First-principles data

A (100) film of Fe2Pd3Ni (about 12 Å thick ({112} on the underlying tetragonal axes), with Co for the outermost Fe) was studied in PBEsol, where its calculated energy band gap equals 0.00 eV.
Within WC, InY2P(11-20) surface (#166) (film 5.8 angstroms in thickness) is found to have a calculated energy band gap of 0.00 eV.
Within HSE06, the (110) surface of SrSbS2I (P21/m) (12.6 Å film) (remark: doubtful: the cells may differ in a second way, such as a distortion that only some of them made, so their differences needn't come from the stated change) is found to have a calculated energy band gap of 2.71 eV.
The (110) surface of KAgC2 (P4/mmm) (12.0 Å film) was studied in TASK, where its calculated energy band gap equals 3.58 eV.